Cr on Si's site in α-quartz SiO2 (space group P3221) (net spin 1 μB at charge +1 and 2 μB at charge 0) was studied in DD-r2SCAN (remark: such values missed their lab check), where its full width at half maximum of the emission band at 0 K for electron capture at charge +1 equals 0.74 eV and its luminescence band width at 0 K for capture of a hole by the defect with charge 0 equals 0.70 eV. Within rev-vdW-DF2, CuAl (100) (space group C2/m, No. 12) (outer planes as cut: Al/Cu/AlCu/Cu at depths of 0.0/0.1/1.2/2.3 Å, axes: 12.1 × 4.1 × 6.9 Å) (remark: not checked against measurements) is found to have a surface formation energy of 1.43 J/m^2. A surface Ti atom (bonded to 8 Si, and to Cl and Mo of the adsorbate; 0.1 Å above the adsorbate-free surface's top heavy atom) beside reacted MoO2Cl2 (split into ClMoO2 (on Si and Ti) and Cl (on Ti)) on bare C54-TiSi2(001) (coverage 0.64 per nm²) was studied in RPBE ΔSCF on r2SCAN+rVV10 geometries (remark: its lab check passed, but had no case like this; the thin slab distorts; the surface is metastable, as it has a lower form; other products may be lower), where its Ti 2p3/2 core-level shift with respect to the substrate line equals 0.58 eV. Ti:Hf₀.₅Zr₀.₅O₂ in the non-polar Pbcn phase, 6.25% Ti on cation sites (in-plane lattice fixed to the polar phase's (001) plane at -3% biaxial strain, most stable orientation of this phase, one Hf₁₅Zr₁₅Ti₂O₆₄ special quasirandom structure) was studied in r2SCAN+rVV10, where its Ti effective coordination number equals 5.6, its average bond length of Ti equals 1.953 Å, its Hf effective coordination number equals 5.8, its average bond length of Hf equals 2.067 Å, its Zr effective coordination number equals 5.7 and its average bond length of Zr equals 2.083 Å. An O atom (bonded to 3 In; to 3 In and 1 Zn without the defect; 3.13 Å from the defect) at interstitial H (charge +1; as a hydroxyl; nearest metals Zn at 2.4 Å, Zn at 2.6 Å, Zn at 2.6 Å, In at 2.7 Å and Zn at 2.8 Å) in amorphous indium-zinc oxide (1:2 In:Zn) was studied in r2SCAN (remark: such values missed their lab check; a learned potential made the glass), where its ¹⁷O quadrupolar coupling constant C_Q equals 3.67 MHz and its quadrupolar asymmetry equals 0.36. ZnO (space group P63mc) doped with 1.2×10²¹ cm⁻³ Zr (2.78% of the Zn sublattice) (non-SOC calculation, ordered array of neutral impurities, host at its undoped r2SCAN lattice constants) was studied in LAK on r2SCAN geometries (remark: the same calculation in HSE06 missed its lab check), where its E_F relative to the VB edge equals 3.041 eV, its blue shift of the absorption edge equals 1.788 eV, its m*_e,opt equals 0.572 m_0 and its unscreened Drude plasma energy equals 2.38 eV. Within RPBE//rev-vdW-DF2, cleavage of chlorine from surface-bound SiClOH, with SiOH and Cl both staying adsorbed, on Mo₃Si(110) terminated by silicon (remark: not checked against measurements) is found to have a ΔE_rxn (species adsorbed separately) of 0.06 eV. The point defect Liᵢ in cubic Sc₂O₃ was studied in DD-RSH-CAM (remark: a lower state may be missing; the carriers may be the host's own; a further charge may be stable; this method missed its lab check), where its most positive stable charge equals 1 e and its lower limit of the stable charge states equals 0.00 e. Within HSE06, the point defect F_O in ordered Hf₀.₅Zr₀.₅O₂ (space group P2₁, No. 4) (ordered alloy, Wyckoff position 2a, neighbors: 2 Zr + 1 Hf + 1 O, mean distance 2.21 Å) (remark: a charge may not be stable; the host's gap may be too narrow; this method missed its lab check) is found to have a (+/0) donor level above the valence band of 5.26 eV and a (+/0) donor level below the conduction band of 0.48 eV. the dissociation of adsorbed N₂H₄ into adsorbed NH₂NH and H on NH-precovered Ir(111) (3.9 NH per nm²) (1.03 nm² of surface per periodic cell) was studied in optB88-vdW//rev-vdW-DF2 (remark: the same calculation in rev-vdW-DF2 missed its lab check on clean surfaces' barriers; the layer has a lower arrangement that the search missed; the search may have missed a lower arrangement of the layer), where its forward activation barrier from the adsorbed reactant equals 0.78 eV, its E_a of the reverse step, with the products adsorbed apart as the reference equals 0.62 eV and its transition-state energy relative to that on the clean surface, both referenced to the gas phase equals 0.49 eV. Within PBEsol + Boltzmann transport with a constant mean free path, hcp Mg (space group P6₃/mmc, No. 194) (DFT-r2SCAN optimised crystal structure) (remark: not checked against measurements) is found to have a relative resistivity change in a transverse magnetic field (orbital effect, averaged over three axes, B times mean free path of 100 T nm) of 3.0 %, a relative resistivity change in a transverse magnetic field (orbital effect, averaged over three axes, B times mean free path of 1000 T nm) of 65 %, a longitudinal orbital magnetoresistance Δρ/ρ at Bℓ = 100 T nm, averaged over three axes of 1.3 % and a longitudinal orbital magnetoresistance Δρ/ρ at Bℓ = 1000 T nm, averaged over three axes of 27 %. Within CCSD(T)//ωB97X-D3(BJ), e + CoHCl → Cl + CoH+ + 2e (dissociative ionization, gas phase) (remark: not checked against measurements) is found to have a minimum energy thermochemically required for the reaction at 0 K of 12.01 eV. the asymmetric 64° (8 -9 1 12)/(3 2 -5 -18) grain boundary in hcp Ru was studied in r2SCAN, where its ΔV/A equals 0.28 Å and its closest Ru-Ru approach equals 2.32 Å. Within r2SCAN-D4/SMD//B3LYP-D4, the aqueous cleavage of the Si-Si bond of SiH(SiH3)2-SiH3 (a cluster model of silicon) by HF (3 further explicit waters, etchant at 1 mol/L, direct path with no adduct) (remark: this method missed its lab check; the change with temperature is unreliable) is found to have a log10 of the pseudo-first-order Eyring rate constant per bond in s⁻¹ at 80 °C and 1 mol/L etchant of -6.3. Bi2Te3-type In₂Te₃ (space group R-3m, No. 166) (DFT-r2SCAN optimised crystal structure) was studied in r2SCAN (remark: without dispersion, so weakly bound layers or chains may lie too far apart), where its ballistic-limit conductance per cross-sectional area, current crossing the (0001) plane equals 0.164 ×10¹⁵ S/m², its ballistic-limit conductance per cross-sectional area, current crossing the (10-10) plane equals 0.0959 ×10¹⁵ S/m², its ballistic-limit conductance per cross-sectional area, current crossing the (11-20) plane equals 0.0951 ×10¹⁵ S/m² and its ballistic-limit conductance per cross-sectional area, current crossing the (10-11) plane equals 0.0978 ×10¹⁵ S/m². An O atom (neighbours Ga at 1.82 Å (which has 5 O), Zn at 1.93 Å (4 O), In at 2.11 Å (5 O); 2.78 Å from the defect) at an O vacancy (charge +2; the missing O was bonded to 2 In and 1 Zn; nearest metals In at 2.6 Å, In at 2.6 Å, Zn at 2.9 Å, Ga at 3.1 Å and In at 3.5 Å) in amorphous In-Ga-Zn oxide (In:Ga:Zn = 3:1:1) was studied in HSE06 on r2SCAN geometries (remark: such values missed their lab check; a learned potential made the glass; includes a lasting rearrangement of the glass), where its ¹⁷O quadrupolar coupling constant C_Q equals 5.18 MHz and its quadrupolar asymmetry equals 0.68.